First-principles data

## ordered MgTe0.8S0.2 (space group I-4m2)
an optimally tuned hybrid (PBE-based) results
tuned fraction of short-range exact exchange: 45.1 %
quadratic spread of the Wannier function used to tune the functional: 2.76 Å²

## Tl2ErCl5 (100) surface (space group Pnma)
r2SCAN+rVV10 results
remark: 4f levels left out
IP: 6.45 eV

## La12Sn5Se28 (111) surface (space group P1)
r2SCAN+rVV10 results
surface energy σ: 0.63 J m-2

## Mg5CdS6 (space group C2/m)
r²SCAN results
density: 3.26 g/cm^3
decomposition energy (negative if stable): 26 meV per atom
cohesive energy: 3.79 eV per atom

## Y16Bi15WO48 (space group R3)
r²SCAN results
remark: the magnetic order is undecided
largest atomic magnetic moment: 1.39 μ_B
saturation magnetic polarisation J_s: 0.03 T
energy gain of the FM state over the most stable alternative spin configuration: 0.0 meV per magnetic atom

## marcasite-type ruthenium ditelluride (010) surface (space group Pnnm)
r²SCAN results
surface energy σ: 1.03 J m-2

## Sr2AlGe3 (space group Pnma)
GGA-PBEsol results
enthalpy of formation: -0.53 eV per atom

## Bi3Nb12BO36 (space group Cm), start: r²SCAN
GW (G₀W₀@r2SCAN) results
theoretical electronic band gap: 3.94 eV

## MgZr2Cu (space group P4/mmm)
revTPSS results
density: 5.81 g/cm^3
D(E_F): 1.05 per eV per atom

## PbGe2O6 (space group P42/mnm)
r²SCAN results
enthalpy of formation: -1.46 eV per atom

## Li4Sr3Ge2N6 (space group C2/m)
r²SCAN results
shear elastic modulus: 59 GPa
E: 146 GPa

## MnFe3In2 (space group Cmmm)
r²SCAN results
net spin moment: 1.91 μB/atom

## Sr3Ni2O6 (space group I4/mmm)
r²SCAN results
shear elastic modulus: 66 GPa
E: 168 GPa

## ScAl2B6 (space group Pbam)
r²SCAN results
average volume per atom: 9.0 Å^3/atom

## Co4Pd5 (110) surface (space group I4/mmm)
r²SCAN results
surface energy σ: 1.77 J m-2

## In2GeSe4 (space group I222)
r2SCANh results
theoretical minimum direct band gap: 2.26 eV
theoretical electronic band gap E_g with SOC included: 1.92 eV
density: 4.80 g/cm^3
decomposition energy (negative if stable): 114 meV per atom

## Sc2Hf2N3 (001) surface (space group C2/m)
the study of adsorption in BEEF-vdW (on RPBE's structures) results
σ_BEEF-vdW(ΔE_ads(H)): 0.13 eV

## CrV15Si8O56 (space group P1)
r²SCAN results
remark: the magnetic order is undecided
largest atomic magnetic moment: 0.71 μ_B
saturation magnetic polarisation J_s: 0.01 T
energy gain of the FM state over the most stable alternative spin configuration: 0.0 meV per magnetic atom

## CaB2C6 (space group Fmm2)
HSE results
theoretical electronic band gap: 1.02 eV

## SrTa2Ir2 (space group I4/mmm)
r²SCAN results
density: 13.01 g/cm^3
decomposition energy (negative if stable): -10 meV per atom
cohesive energy: 6.93 eV per atom
D(E_F): 0.56 per eV per atom

## AgMg2AlSe4 (102) surface (space group I-42m)
r2SCAN+rVV10 results
IP: 5.81 eV

## Hf3Cu2Ge3 (130) surface (space group Cmcm)
RPBE results
N adsorption energy (RPBE): -2.51 eV

## BaTl8 (space group I4/mmm)
r2SCAN+rVV10 results
density: 10.44 g/cm^3
decomposition energy (negative if stable): 71 meV per atom
cohesive energy: 2.45 eV per atom
D(E_F): 0.54 per eV per atom

## tricopper silicide (Cu3Si) (space group P6_3/mmc), compare: mixture
BEEF-vdW against the same mixture relaxed again results
BEEF-vdW decomposition energy ΔE_d (compound minus competing-phase mixture): 22 meV per atom

## Mg2WO5 (space group Cmcm)
r2SCANh results
average volume per atom: 11.9 Å^3/atom

## InSnSb (01-12) surface (space group P3m1)
r2SCAN+rVV10 results
surface energy σ: 0.57 J m-2

## Ba2SrSeO6 (space group Fm-3m)
r²SCAN results
density: 6.07 g/cm^3
decomposition energy (negative if stable): -52 meV per atom
cohesive energy: 4.85 eV per atom

## Ca2Zn5Ge3 (space group Ibam)
r2SCAN+rVV10 results
elongation of the Wulff polyhedron: 1.01
ECS flatness: 1.023
weighted surface energy of the Wulff shape: 1.06 J m-2
energy of formation of a 5 nm nanocrystal: -0.246 eV per atom
ECS sphericity: 0.96

## In4PbBi3 (space group I4/mcm)
r2SCAN+rVV10 results
net spin moment: 0.00 μB/atom

## Th4C3 (space group R-3m)
r2SCAN+D4 results
elongation of the Wulff polyhedron: 1
ECS flatness: 1.53
fraction of the Wulff shape covered by the predominant {hkl} family: 38 %
weighted surface energy of the Wulff shape: 1.10 J m-2
energy of formation of a 5 nm nanocrystal: -0.174 eV per atom

## Nb3V (space group Fm-3m), (110) surface
r²SCAN results
work function φ: 4.51 eV

## ordered Sr3Sn0.125Ge0.875O5 (space group Imm2)
r2SCANh results
theoretical electronic band gap: 3.92 eV